Computed values

compound; system; method; valence band maximum below the vacuum level [eV]
SrSi2-type barium disilicide; (0 0 1) surface, 11.7 Å thick layer; HSE06; 2.97